Simulation summary

Hg3STe2 (Cmc2_1), (100) facet, thickness t = 20.0 Å by HSE06 hybrid DFT -> theoretical smallest direct gap 0.767 eV